DFT results

| crystal | symmetry | system | theory | remark | result | experiment |
|---|---|---|---|---|---|---|
| tetragonal ordered Mg0.5Zn0.5BeS2 | P-42m | - | r2SCAN+D3(BJ)-ATM | - | V/N 17 Å^3/atom | - |
| PdPtIn2 | Fm-3m | on the lattice of PdNiIn2 | HSE12s | without LO-TO splitting | highest Γ-point phonon frequency 169 cm^-1 | - |
| Ba2ScO3Cl | P4/nmm | - | MACE-MPA-0 (machine-learned potential) | - | formation energy per atom -3.1 eV per atom | - |
| TiGeO4 | Cmmm | at 5 GPa | r2SCAN | - | largest O–ligand distance in the first coordination shell 1.970 Å; dilatation ΔV/V -1.983 % | - |
| rhombohedral Nb5W2 | R-3m | in the Ta2Nb5 lattice | PBEsol | without LO-TO splitting | highest Γ-point phonon frequency 226 cm^-1 | - |
| trigonal ordered Mg0.5Zn0.5S0.25Se0.75 | P3m1 | - | PET-OMAD-S (machine-learned potential) | - | formation energy per atom -0.9 eV per atom | - |
| monoclinic AsCoO4 | C2/m | (100)-plane biaxial strain: -1.2% | r2SCAN+D3(BJ) | - | lowest optical phonon frequency at Γ (imaginary shown as negative) 243.4 cm^-1 | - |
| tetragonal GaGeMo4 | P4/mmm | - | PBEsol | - | formation energy per atom -0.1 eV per atom | - |
| TiW3 | P4/mmm | - | PBEsol | - | electronic density of states near the Fermi level (within about 0.2 eV) 0.870 states/eV per atom; mean magnitude of the group velocity on the Fermi surface 5.098 10⁵ m/s | - |
| rhombohedral ordered Cd0.2Zn0.8S0.4Te0.6 | R3m | under biaxial strain of +1.6% in the (10-10) plane, other dimensions fixed | HSE06 | - | average nearest-neighbor distance 2.512 Å; shortest center-to-vertex distance in the S coordination polyhedron 2.362 Å; largest S–ligand distance in the first coordination shell 2.598 Å | - |
| rhombohedral BaBrPSr | R3m | - | HSE06 | - | conduction-band effective mass 0.61 m_e | - |
| tetragonal AlLiS2 | I-42d | - | AM05 | - | V/N 20 Å^3/atom | - |
| trigonal Cd2HgMg3Te6 | P3m1 | - | r2SCAN | - | formation energy per atom -0.7 eV per atom | - |
| ZnTlAlSe3Te | P1 | - | r2SCAN0 | - | computed VBM–CBM gap 2.1 eV | - |
| tetragonal AgEuFSe | P4/nmm | under uniaxial strain of +2% in the [110] direction | r2SCAN | without LO-TO splitting | highest Γ-point phonon frequency 281 cm^-1 | - |
| BaCu3O4 | Cmmm | - | optB86b-vdW | - | net magnetic moment μ 0.1 Bohr magnetons per atom | - |
| monoclinic Br3IPt | C2/m | - | HSE06+D3(BJ) | - | V/N 27 Å^3/atom | - |
| monoclinic NbO8P2Sr | C2/m | - | SevenNet-0 (machine-learned potential) | - | GH 30.40 GPa; aggregate Young's modulus Y (VRH) 77.12 GPa; isotropic Poisson ratio (VRH) 0.269; polycrystalline longitudinal sound velocity 5.147 km/s; transverse sound velocity vt of the polycrystalline aggregate 2.895 km/s; elastic Debye temperature θD 396.6 K | - |
| monoclinic Ag2CdSe3SiTe | Cm | (100)-plane biaxial strain: -1.5% | LDA | doubtful: the gap is so narrow that the bands may be crossed or inverted | computed minimum direct band gap 0.118 eV | - |
| TaNbRu | Fmm2 | - | OFR2 | - | electronic density of states near the Fermi level (within about 0.4 eV) 0.850 states/eV per atom; energy of mixing ΔE_mix (reference states: Ta2Ru and Nb2Ru, both in space group I4/mmm) -2.441 meV per atom | - |
| rhombohedral InN4Sc2Y | R-3m | - | MS1 | - | harmonic average of the effective mass of holes over crystal directions 0.425 m_e | - |
| tetragonal Bi2CuO2Y2Zn | P-4m2 | - | r2SCAN+rVV10 | - | V/N 20 Å^3/atom | - |
| tetragonal ordered Zr0.5Ti2.5WZn2 | I4/mmm | - | HSE06 | - | electronic density of states near the Fermi level (within about 0.4 eV) 0.635 states/eV per atom | - |
| tetragonal GeS2 | I-42d | (110)-plane biaxial strain: -1.2% | HISS | - | computed VBM–CBM gap 4.3 eV | unstrained GeS2 (phase not stated): band gap = 3.4 eV |